{"compound": "AlSb", "space_group": "F-43m", "system": "Nb substituting for Al, 1 in 16", "method": "LDA", "net spin magnetisation per cell [μB]": 2, "largest local spin magnetic moment μ_spin [μB]": 1.230}